Relaxed structures from a DFT study of interstitial H at the coincidence interface of B20 CoSi(001) with Ti-terminated TiN(111)

They can include metastable forms and reference structures, such as a clean host or a free molecule. Learned potentials proposed many of the starting structures, and made any amorphous part.

A slab (Co72HN45Si72Ti60, net moment 8.4 μB), relaxed in r2SCAN with the first 54 atoms held:
250
Lattice="8.7644 0 0 -4.3822 13.1466 0 0 0 34.04" pbc="T T F"
N 2.917 3.534 12.516
N 0.014 3.611 12.501
N -1.472 6.168 12.519
N 1.44 6.208 12.533
N 4.38 0.949 12.618
N 1.45 0.997 12.553
N 7.294 0.954 12.572
N 5.823 3.569 12.569
N 4.365 6.162 12.551
N -0.006 8.824 12.609
N 2.901 8.774 12.597
N 5.819 8.817 12.614
N -1.475 11.44 12.634
N 4.403 11.509 12.608
N 1.457 11.472 12.668
Ti 7.329 2.768 13.596
Ti 2.895 5.268 13.582
Ti 2.973 10.552 13.641
Ti 0.004 0.122 13.714
Ti 2.877 0.099 13.688
Ti -0.015 5.352 13.735
Ti -1.472 7.897 13.672
Ti 5.854 0.094 13.85
Ti 4.371 2.693 13.777
Ti 1.453 2.789 13.754
Ti 5.835 5.296 13.75
Ti 1.444 7.903 13.841
Ti 4.337 7.865 13.765
Ti -2.953 10.542 13.784
Ti -0.01 10.596 13.877
Si 2.731 1.835 15.731
Co -0.924 4.048 15.664
Co 3.558 4.154 15.66
Si 2.69 6.474 15.738
Si 6.923 1.785 15.807
Si -1.687 6.347 15.753
Co -0.784 8.612 15.798
Co 3.519 8.699 15.791
Co -0.718 12.825 15.825
Co 3.406 12.785 15.813
Si -1.666 10.73 15.935
Si 2.469 10.727 15.968
Si 1.313 4.169 16.13
Si -3.056 12.839 16.119
Si 5.69 4.057 16.34
Si 5.723 8.518 16.328
Co 0.435 1.923 16.429
Co 0.453 6.366 16.543
Co 4.849 6.366 16.525
Si 1.326 8.508 16.544
Co 4.838 10.729 16.612
Si 1.307 12.811 16.645
Co 4.795 1.92 16.656
Co 0.402 10.696 16.824
Ti -0.01 0.081 6.525
Ti 2.913 0.08 6.526
Ti 5.835 0.082 6.527
Ti 1.451 2.716 6.505
Ti 4.374 2.715 6.508
Ti 7.297 2.717 6.51
Ti -0.01 5.357 6.502
Ti 2.912 5.357 6.504
Ti 5.835 5.36 6.505
Ti -1.47 7.991 6.52
Ti 1.449 7.992 6.52
Ti 4.374 7.992 6.52
Ti -2.931 10.608 6.531
Ti -0.01 10.608 6.534
Ti 2.913 10.61 6.536
N -0.01 1.831 7.635
N 2.916 1.831 7.635
N 5.834 1.831 7.638
N -1.472 4.468 7.623
N 1.454 4.469 7.624
N 4.374 4.469 7.624
N -0.01 7.105 7.639
N 2.913 7.104 7.637
N 5.833 7.106 7.641
N -1.47 9.73 7.661
N 1.451 9.73 7.662
N 4.371 9.729 7.66
N 2.91 12.35 7.658
N -2.928 12.35 7.658
N -0.008 12.351 7.66
Ti -0.012 3.582 8.833
Ti 2.918 3.58 8.838
Ti 5.832 3.575 8.835
Ti -1.471 6.214 8.844
Ti 1.453 6.214 8.834
Ti 4.371 6.211 8.841
Ti 4.373 0.946 8.862
Ti 7.294 0.949 8.858
Ti 1.454 0.953 8.853
Ti -2.93 8.847 8.874
Ti -0.01 8.846 8.874
Ti 2.91 8.844 8.872
Ti -1.464 11.473 8.884
Ti 1.45 11.469 8.883
Ti 4.373 11.471 8.874
N -0.009 0.074 10.124
N 2.921 0.064 10.126
N 5.829 0.068 10.136
N 1.457 2.704 10.092
N 4.378 2.697 10.097
N 7.291 2.704 10.094
N -0.009 5.345 10.091
N 2.915 5.334 10.084
N 5.83 5.337 10.091
N -1.475 7.966 10.121
N 1.448 7.971 10.124
N 4.372 7.966 10.118
N -2.929 10.59 10.139
N 2.909 10.589 10.14
N -0.009 10.589 10.151
Ti 0.006 1.829 11.339
Ti 1.438 4.448 11.306
Ti 4.392 4.443 11.346
Ti -1.482 4.471 11.341
Ti 2.917 1.825 11.356
Ti 5.827 1.812 11.358
Ti -0.004 7.092 11.362
Ti 2.906 7.094 11.361
Ti 5.819 7.078 11.368
Ti -1.464 9.723 11.417
Ti 1.437 9.722 11.421
Ti 4.372 9.714 11.395
Ti -2.937 12.325 11.366
Ti 0.008 12.326 11.438
Ti 2.908 12.355 11.401
Co 2.559 0.957 17.848
Co -1.782 5.374 17.844
Co 2.593 5.376 17.804
Co 7.019 0.998 17.944
Si -0.875 3.223 17.879
Si 3.454 3.243 17.883
Si -0.892 7.61 17.942
Si 3.506 7.627 17.928
Co -1.811 9.732 17.966
Co 2.615 9.761 18.011
Si -0.923 12.005 18.041
Si 3.508 11.985 18.012
Si 0.464 1.038 18.705
Si 0.474 5.404 18.675
Si 4.842 5.405 18.676
Si 4.835 1.046 18.78
Co 1.345 3.159 18.759
Co 5.74 3.174 18.788
Co 1.358 7.54 18.812
Co 5.729 7.533 18.801
Si 4.842 9.793 18.774
Si 0.468 9.78 18.858
Co -3.042 11.93 18.859
Co 1.354 11.947 18.903
Co -0.843 4.1 20.044
Co 3.521 4.098 20.037
Si 2.643 1.867 20.125
Si 7.047 1.873 20.143
Si -1.722 6.219 20.117
Si 2.663 6.223 20.111
Co -0.863 8.45 20.109
Co 3.536 8.457 20.106
Co -0.871 12.881 20.126
Co 3.544 12.878 20.124
Si -1.733 10.611 20.186
Si 2.669 10.622 20.198
Si 1.289 4.047 20.924
Si 5.668 4.05 20.926
Co 0.42 1.916 21.006
Co 4.791 1.916 21.004
Co 0.419 6.275 20.989
Co 4.796 6.272 20.984
Si 1.294 8.408 20.973
Si 5.672 8.41 20.965
Co 0.409 10.665 21.048
Co 4.801 10.665 21.038
Si -3.102 12.818 20.985
Si 1.28 12.821 20.998
Co 2.599 0.998 22.29
Co 6.985 0.996 22.291
Si -0.905 3.232 22.321
Si 3.475 3.232 22.32
Co -1.778 5.36 22.27
Co 2.603 5.361 22.268
Si -0.902 7.592 22.341
Si 3.485 7.594 22.339
Co -1.783 9.736 22.308
Co 2.603 9.738 22.309
Si -0.911 11.993 22.36
Si 3.479 11.994 22.36
Si 0.468 5.414 23.136
Si 4.852 5.412 23.134
Si 0.462 1.042 23.157
Si 4.842 1.044 23.156
Co 1.335 3.18 23.199
Co 5.718 3.178 23.196
Co 1.336 7.552 23.208
Co 5.718 7.551 23.212
Si 0.467 9.792 23.17
Si 4.849 9.793 23.168
Co -3.049 11.943 23.223
Co 1.334 11.945 23.225
Co -0.841 4.104 24.464
Co 3.543 4.107 24.465
Si -1.734 6.233 24.55
Si 2.649 6.236 24.541
Co -0.845 8.479 24.489
Co 3.537 8.48 24.489
Co -0.846 12.873 24.49
Co 3.537 12.873 24.496
Si 2.647 1.871 24.553
Si 7.027 1.865 24.554
Si -1.737 10.623 24.564
Si 2.646 10.624 24.566
Co 0.401 1.898 25.378
Co 4.774 1.894 25.38
Si 1.286 4.034 25.366
Si 5.659 4.037 25.367
Co 0.397 6.26 25.373
Co 4.785 6.264 25.37
Si 1.28 8.41 25.375
Si 5.663 8.418 25.372
Co 0.398 10.646 25.387
Co 4.779 10.65 25.391
Si -3.103 12.806 25.372
Si 1.275 12.809 25.377
Co 2.64 0.953 26.648
Co 2.647 5.341 26.632
Co 7.018 0.959 26.661
Co -1.733 5.323 26.655
Co -1.744 9.716 26.662
Co 2.635 9.708 26.663
Si -0.872 3.184 26.927
Si -0.873 7.563 26.91
Si 3.509 7.559 26.921
Si -0.876 11.954 26.918
Si 3.504 11.955 26.925
Si 3.487 3.183 26.991
Si 0.499 0.972 27.547
Si 4.877 0.962 27.541
Co 1.301 3.094 27.503
Co 5.694 3.132 27.495
Si 0.521 5.287 27.536
Si 4.876 5.335 27.533
Co 1.31 7.481 27.502
Co 5.7 7.505 27.491
Si 0.495 9.707 27.546
Si 4.878 9.713 27.547
Co -3.073 11.898 27.505
Co 1.311 11.891 27.504
H 1.559 3.379 28.93

A slab (Co72HN45Si72Ti60, net moment 9.3 μB), relaxed in r2SCAN with the first 54 atoms held:
250
Lattice="8.7644 0 0 -4.3822 13.1466 0 0 0 34.04" pbc="T T F"
N 2.917 3.534 12.516
N 0.014 3.611 12.501
N -1.472 6.168 12.519
N 1.44 6.208 12.533
N 4.38 0.949 12.618
N 1.45 0.997 12.553
N 7.294 0.954 12.572
N 5.823 3.569 12.569
N 4.365 6.162 12.551
N -0.006 8.824 12.609
N 2.901 8.774 12.597
N 5.819 8.817 12.614
N -1.475 11.44 12.634
N 4.403 11.509 12.608
N 1.457 11.472 12.668
Ti 7.329 2.768 13.596
Ti 2.895 5.268 13.582
Ti 2.973 10.552 13.641
Ti 0.004 0.122 13.714
Ti 2.877 0.099 13.688
Ti -0.015 5.352 13.735
Ti -1.472 7.897 13.672
Ti 5.854 0.094 13.85
Ti 4.371 2.693 13.777
Ti 1.453 2.789 13.754
Ti 5.835 5.296 13.75
Ti 1.444 7.903 13.841
Ti 4.337 7.865 13.765
Ti -2.953 10.542 13.784
Ti -0.01 10.596 13.877
Si 2.731 1.835 15.731
Co -0.924 4.048 15.664
Co 3.558 4.154 15.66
Si 2.69 6.474 15.738
Si 6.923 1.785 15.807
Si -1.687 6.347 15.753
Co -0.784 8.612 15.798
Co 3.519 8.699 15.791
Co -0.718 12.825 15.825
Co 3.406 12.785 15.813
Si -1.666 10.73 15.935
Si 2.469 10.727 15.968
Si 1.313 4.169 16.13
Si -3.056 12.839 16.119
Si 5.69 4.057 16.34
Si 5.723 8.518 16.328
Co 0.435 1.923 16.429
Co 0.453 6.366 16.543
Co 4.849 6.366 16.525
Si 1.326 8.508 16.544
Co 4.838 10.729 16.612
Si 1.307 12.811 16.645
Co 4.795 1.92 16.656
Co 0.402 10.696 16.824
Ti -0.01 0.081 6.525
Ti 2.912 0.08 6.527
Ti 5.834 0.082 6.527
Ti 1.451 2.716 6.506
Ti 4.373 2.715 6.508
Ti 7.296 2.717 6.51
Ti -0.01 5.357 6.502
Ti 2.911 5.357 6.504
Ti 5.835 5.36 6.505
Ti -1.471 7.991 6.52
Ti 1.449 7.992 6.52
Ti 4.374 7.991 6.52
Ti -2.931 10.608 6.531
Ti -0.01 10.608 6.534
Ti 2.912 10.61 6.536
N -0.01 1.831 7.635
N 2.915 1.831 7.636
N 5.833 1.831 7.638
N -1.472 4.468 7.623
N 1.453 4.468 7.624
N 4.373 4.469 7.624
N -0.011 7.105 7.639
N 2.912 7.104 7.637
N 5.833 7.106 7.642
N -1.47 9.73 7.661
N 1.451 9.73 7.662
N 4.371 9.729 7.66
N 2.91 12.35 7.658
N -2.928 12.35 7.658
N -0.009 12.35 7.66
Ti -0.012 3.582 8.833
Ti 2.917 3.58 8.838
Ti 5.832 3.575 8.835
Ti -1.471 6.214 8.844
Ti 1.453 6.214 8.834
Ti 4.37 6.211 8.841
Ti 4.373 0.946 8.862
Ti 7.293 0.949 8.858
Ti 1.454 0.953 8.853
Ti -2.93 8.847 8.875
Ti -0.011 8.845 8.874
Ti 2.909 8.843 8.872
Ti -1.464 11.472 8.884
Ti 1.45 11.469 8.883
Ti 4.373 11.471 8.874
N -0.009 0.074 10.124
N 2.921 0.064 10.126
N 5.829 0.068 10.136
N 1.457 2.704 10.092
N 4.378 2.697 10.097
N 7.291 2.704 10.094
N -0.01 5.345 10.091
N 2.914 5.334 10.084
N 5.83 5.337 10.091
N -1.475 7.966 10.121
N 1.448 7.971 10.124
N 4.372 7.966 10.118
N -2.929 10.59 10.139
N 2.908 10.589 10.141
N -0.009 10.589 10.151
Ti 0.006 1.829 11.339
Ti 1.438 4.448 11.306
Ti 4.392 4.443 11.346
Ti -1.482 4.471 11.341
Ti 2.917 1.825 11.356
Ti 5.827 1.812 11.358
Ti -0.004 7.092 11.362
Ti 2.906 7.094 11.361
Ti 5.819 7.078 11.368
Ti -1.464 9.723 11.417
Ti 1.437 9.722 11.421
Ti 4.372 9.714 11.395
Ti -2.937 12.325 11.366
Ti 0.008 12.326 11.438
Ti 2.908 12.355 11.401
Co 2.559 0.958 17.848
Co -1.782 5.374 17.844
Co 2.593 5.376 17.805
Co 7.019 0.998 17.944
Si -0.875 3.224 17.879
Si 3.455 3.244 17.883
Si -0.892 7.61 17.942
Si 3.506 7.627 17.928
Co -1.811 9.732 17.966
Co 2.615 9.761 18.011
Si -0.923 12.005 18.041
Si 3.509 11.985 18.012
Si 0.465 1.039 18.704
Si 0.473 5.404 18.676
Si 4.841 5.405 18.677
Si 4.835 1.047 18.78
Co 1.345 3.16 18.759
Co 5.74 3.175 18.788
Co 1.357 7.539 18.812
Co 5.729 7.534 18.801
Si 4.841 9.792 18.774
Si 0.468 9.78 18.858
Co -3.042 11.93 18.859
Co 1.355 11.947 18.903
Co -0.843 4.101 20.045
Co 3.52 4.1 20.038
Si 2.643 1.868 20.125
Si 7.047 1.875 20.143
Si -1.724 6.219 20.119
Si 2.662 6.223 20.113
Co -0.864 8.45 20.109
Co 3.535 8.457 20.106
Co -0.87 12.882 20.125
Co 3.544 12.879 20.124
Si -1.734 10.611 20.186
Si 2.669 10.622 20.197
Si 1.289 4.049 20.925
Si 5.668 4.051 20.927
Co 0.422 1.918 21.003
Co 4.791 1.917 21.004
Co 0.417 6.274 20.99
Co 4.796 6.272 20.985
Si 1.294 8.408 20.973
Si 5.671 8.41 20.965
Co 0.409 10.665 21.046
Co 4.801 10.665 21.037
Si -3.101 12.82 20.984
Si 1.281 12.823 20.997
Co 2.604 0.998 22.291
Co 6.989 0.999 22.29
Si -0.902 3.233 22.323
Si 3.475 3.233 22.323
Co -1.778 5.36 22.273
Co 2.604 5.362 22.271
Si -0.904 7.591 22.341
Si 3.483 7.594 22.34
Co -1.783 9.736 22.309
Co 2.604 9.738 22.307
Si -0.91 11.993 22.358
Si 3.48 11.994 22.356
Si 0.465 1.044 23.15
Si 0.467 5.41 23.136
Si 4.847 5.411 23.136
Si 4.846 1.043 23.152
Co 1.337 3.18 23.199
Co 5.717 3.181 23.196
Co 1.335 7.55 23.21
Co 5.714 7.552 23.211
Si 0.467 9.791 23.166
Si 4.847 9.792 23.168
Co -3.049 11.943 23.222
Co 1.335 11.944 23.22
Si 7.031 1.871 24.55
Co -0.843 4.103 24.477
Co 3.536 4.104 24.476
Si -1.736 6.236 24.546
Si 2.647 6.238 24.548
Co -0.841 8.478 24.488
Co 3.532 8.482 24.496
Co -0.837 12.871 24.491
Co 3.543 12.879 24.49
Si 2.649 1.866 24.554
Si -1.734 10.625 24.558
Si 2.644 10.623 24.563
Co 0.406 1.887 25.383
Co 4.784 1.885 25.38
Si 1.28 4.041 25.361
Si 5.66 4.038 25.36
Co 0.399 6.268 25.372
Co 4.779 6.264 25.373
Si 1.289 8.42 25.369
Si 5.657 8.414 25.37
Co 0.407 10.647 25.382
Co 4.771 10.651 25.391
Si -3.087 12.809 25.363
Si 1.282 12.8 25.372
Co -1.745 5.33 26.649
Co -1.747 9.712 26.645
Co 2.651 0.948 26.662
Co 7.014 0.956 26.654
Co 2.636 5.337 26.652
Co 2.646 9.72 26.695
Si -0.868 3.192 26.916
Si 3.512 3.196 26.91
Si -0.878 7.549 26.918
Si 3.514 7.562 26.931
Si -0.846 11.947 26.942
Si 3.559 12.029 26.878
Si 4.877 0.952 27.541
Co 1.32 3.137 27.493
Co 5.699 3.13 27.489
Si 0.494 5.341 27.536
Si 4.879 5.336 27.538
Co 1.308 7.517 27.499
Co 5.701 7.503 27.497
Si 0.432 9.693 27.514
Si 4.91 9.717 27.55
Co -3.052 11.896 27.484
Co 1.368 11.855 27.513
Si 0.515 0.968 27.554
H 2.461 10.769 28.027
